DFT results

RPBE ΔSCF on r2SCAN+rVV10 geometries predicts that a surface Ni atom (bonded to 4 Si, and to 2 C of the adsorbate; 0.1 Å above the adsorbate-free surface's top heavy atom) beside intact adsorbed CoCp2 on clean NiSi(010) (Pnma setting, b the shortest axis) (θ = 0.89 nm⁻²) (remark: its lab check passed, but had no case like this; the thin slab distorts; the surface is metastable, as it has a lower form; partly dissociated, with a bond stretched by over 18%; its calibration, in a metal, may not carry over; a bond of the surface opens) has a core-level Ni 2p3/2 binding energy (from the Fermi level, calibrated to one measured line) of 852.94 eV.